DFT results

With r2SCAN+U, we obtain for cupric chromate (Cmcm, no. 63) a B_0 of 82 GPa.
Calculations on Sr14Ge11N6 (Pmmn) with r2SCAN+rVV10 yield a plasma frequency ratio (largest/intermediate) of 10.9.
With hybrid DFT (HSE06), we obtain for bismuth pyrotitanate (P212121, no. 19) a κ_ph at 300 K along the most thermally conductive direction, from the BTE at the HSE06 level of 1.46 W/m-K.
With DFT (PBEsol), we obtain for In7Si2O8 (Fm-3m, no. 225) a theoretical VBM–CBM gap of 0.00 eV.
With Meep, on r2SCAN, we obtain for beta-PbO2 (P42/mnm) a wire-grid polarizer extinction ratio at 365 nm of 6.8 dB and a TM transmittance of the wire-grid polarizer at 365 nm of 81 %.
With DFT (r2SCAN), we obtain for V2Mg4O9 (P-3c1, no. 165) a cell volume per atom of 9.9 Å³ per atom.
Calculations on SnHf3O8 (Immm, no. 71) with r2SCAN, without spin-orbit coupling, over all directions yield an electron effective mass m* of 0.57 m_e.
Calculations on Ni4PaAs2 (P42/mnm, no. 136) with DFT (r2SCAN) yield a formation energy from the elements of -0.55 eV atom⁻¹.
With r2SCAN+rVV10, we obtain for a GaBiSe2(11-26) slab (R-3m, no. 166) a surface energy of 0.31 J m-2.
Calculations on CdYLa6 (Fm-3m, no. 225) with anisotropic Eliashberg theory in PBEsol yield an anisotropic Eliashberg T_c of 5.4 K.
With r2SCAN+rVV10, we obtain for HfIn6S8 (Fm-3m, no. 225) an optical transmission window width above the lowest-energy plasmon of 0.00 eV, a spectral bandwidth of optical hyperbolicity of 0.00 eV, a C* of 12, a lightness in CIE L*a*b* colour space of 64, a colour coordinate a* of 2 and a colour coordinate b* of 12.
Calculations on a B2AsP(11-26) slab (R3m, no. 160) with r2SCAN+rVV10 (remark: may be polar) yield a surface energy of 2.00 J m-2.
Calculations on MoLiO2 (P-1, no. 2) with DFT (r2SCAN) yield a lattice thermal conductivity along the a axis at 300 K from the Boltzmann transport equation with r2SCAN of 6.98 W/m-K, a lattice thermal conductivity along the b axis at 300 K (BTE, r2SCAN) of 6.25 W/m-K, a c-axis lattice thermal conductivity at 300 K from the Boltzmann transport equation with r2SCAN of 3.16 W/m-K, a thermal-conductivity-weighted median phonon mean free path at 300 K from r2SCAN BTE calculations of 21.9 nm, an average lattice thermal conductivity κ_L at 300 K without isotope scattering (Boltzmann transport equation, r2SCAN) of 5.26 W/m-K and a four-phonon contribution to the total scattering rate of heat-carrying phonons at 300 K (BTE, r2SCAN) of 22.0 %.
With Boltzmann equation in PET-OMat, on a structure that the potential relaxed and DFT didn't, we obtain for CuVO2 (R-3m) (temperature: 300) a fractional contribution of the wave-like channel to κ_ph at T = 300 K from the BTE using a machine-learning potential (MLP) of 1.15 %, a MLIP-BTE ratio of four-phonon to total scattering for heat-conducting modes at T = 300 K of 18.7 %, a κ-weighted median phonon MFP (MLIP, BTE, 300 K) of 17.9 nm, a κ_lat (a axis, 300 K, MLIP-BTE) of 13.01 W/m-K, a lattice contribution to the thermal conductivity along b at 300 K (Boltzmann transport, ML interatomic potential) of 13.01 W/m-K and a lattice thermal conductivity κ_L in the c direction at 300 K from the phonon BTE with a machine learning interatomic potential of 23.55 W/m-K.
Calculations on Bi3CaO6 (R-3, no. 148) with DFT (r2SCAN) yield a cell volume per atom of 16.1 Å³ per atom.
With Boltzmann transport at a constant relaxation time (r2SCAN's bands fitted to HSE06's, with spin-orbit coupling), we obtain for 2H-copper(I) aluminate (temperature: 600, bands: hse06, doping: 21) a S (p-type, 10²¹ cm⁻³, 600 K, constant τ) of 288 uV/K, a m*_cond (p = 10²¹ cm⁻³, T = 600 K) of 2.59 m_e, a hole complexity factor at 600 K and p = 10²¹ cm⁻³ of 7.5, a p-type PF_max (600 K, τ = 10 fs) of 89.9 μW/(cm K²), a p-type PF_max (best axis, 600 K, τ = 10 fs) of 121.2 μW/(cm K²) and a p-type PF_best/PF_worst at 600 K and the optimal doping for the best axis of 4.4.
Calculations on TcLaO5 (I41/amd, no. 141) with r2SCAN with independent particles and HSE06's gap, where absorption reaches 1 per μm (remark: by direct transitions alone, 0.11 eV above the indirect gap) yield an optical absorption edge taken at α = 1 μm⁻¹ of 3.22 eV.
With strained cells' stresses (r2SCAN), we obtain for Zn2SbAs (Pca21, no. 29) (temperature: 600, bands: hse06, carriers: holes, doping: 19) an input longitudinal modulus for the AMSET calculation of 115 GPa.
Calculations on Bi4Ti3O12 (R-3) with DFT (r2SCAN) yield an ε_∞ (r2SCAN) of 7.66.
With DFT (r2SCAN), we obtain for a CuLa3As2Te2(001) slab (Fdd2, no. 43) a surface energy of 0.78 J m-2.
With r2SCAN+rVV10, we obtain for BeHg2Te3 (Cc, no. 9) a net magnetic moment μ of 0.00 μB per atom.
With evGW0, we obtain for In4S3 (Pnnm, no. 58) a theoretical VBM–CBM gap of 1.40 eV.
Calculations on pyrite-type magnesium ditelluride (Pa-3, no. 205) with hybrid DFT (HSE06) yield a theoretical VBM–CBM gap of 1.82 eV.
Calculations on Mg3B4O (R-3m, no. 166) with DFT (r2SCAN) yield a r2SCAN electron-phonon resistivity at 300 K in the lowest-resistivity direction of 11.09 μΩ·cm, a r2SCAN electrical resistivity anisotropy ratio (max/min) of 156.13, a phonon-limited resistivity at 77 K from the Ziman formula (r2SCAN) of 0.27 μΩ·cm, a r2SCAN phonon-limited TCR at 300 K of 0.637 % per K, a r2SCAN Drude scattering time τ at 300 K of 12.4 fs and a ħω_p (r²SCAN) of 4.88 eV.